orthorhombic GaCrSiO$_5$ (Pnma) by DFT-r2SCAN -> frequency of the softest optical mode at the Brillouin-zone center 98 cm-1
PbAl2S3 (P-3m1) by DFT-r2SCAN -> frequency of the softest optical mode at the Brillouin-zone center 3 cm-1, maximum zone-center phonon frequency without the nonanalytic correction 584 cm-1
tetragonal BaMn$_2$P$_2$ (I4/mmm) by DFT-r2SCAN -> frequency of the softest optical mode at the Brillouin-zone center 75 cm-1
cubic Nb$_6$BiTe (Pm$\bar{3}$) by DFT-r2SCAN -> frequency of the softest optical mode at the Brillouin-zone center 97 cm-1, maximum zone-center phonon frequency without the nonanalytic correction 245 cm-1
TlGa25SbAs25 (R3) by r2SCANh -> frequency of the softest optical mode at the Brillouin-zone center 50 cm-1, maximum zone-center phonon frequency without the nonanalytic correction 273 cm-1
rhombohedral Mo$_2$Au$_2$CO$_2$ (R$\bar{3}$m) by DFT-r2SCAN -> frequency of the softest optical mode at the Brillouin-zone center 10 cm-1, maximum zone-center phonon frequency without the nonanalytic correction 707 cm-1